Q: What does r2SCAN+rVV10 give for MnTaSe₅ in No. 11 (treated as non-magnetic)?
A: The density of states N(E) averaged over approximately EF ± 0.4 eV is 0.472 states/eV per atom and the ΔE vs. FM start is 1354 meV per Mn atom.

Task: estimate the r2SCAN result for Nb₂O₅ in No. 51.
Answer: hole effective mass (harmonic mean over directions) 1.742 m0

Task: estimate the vdW-DF-cx result for GaInZnSe₃Te in No. 1 (P1-type order, 67% pairs of dissimilar atoms) (remark: doubtful: it includes the strain energy of another functional's geometry).
Answer: enthalpy of formation -0.50 eV atom⁻¹

Task: estimate the PBEsol result for InGaMgO4 in R3m (+1.6% biaxial strain in the (0001) plane).
Answer: cell volume per atom 11.9 Å³/atom